* freestanding ZrO2 membrane with (-111) faces and 5 cation layers, derived from the monoclinic P21/c polymorph, H2O coverage of 4 per 44 Å² on each side: r2SCAN+rVV10 (remark: not checked against measurements; some molecules are loosely bound and turn easily; sensitive to the arrangement of H; the k-mesh can miss a band edge) χ (bulk CBM, two-surface average) 1.42 eV
* pristine iridium (111) substrate, Si atom (in C4H10NSi; bonded to N, and to 3 Ir of the surface) of reacted SiH3(NEt2) (split into C4H10NSi (on Ir) and 3 × H (on Ir)), coverage = 0.98/nm2: r2SCAN ΔSCF on r2SCAN+rVV10 geometries (remark: not checked against measurements; other products may be lower) core-level Si 2p3/2 binding-energy shift (relative to Si bonded to 3 H and N in gaseous SiH3(NEt2), after adding the adsorbate-free surface's work function) -1.24 eV, initial-state part of the Si 2p3/2 shift (relative to Si bonded to 3 H and N in gaseous SiH3(NEt2), after adding the adsorbate-free surface's work function) 2.08 eV, final-state (screening) part of the Si 2p3/2 shift (relative to Si bonded to 3 H and N in gaseous SiH3(NEt2), after adding the adsorbate-free surface's work function) -3.32 eV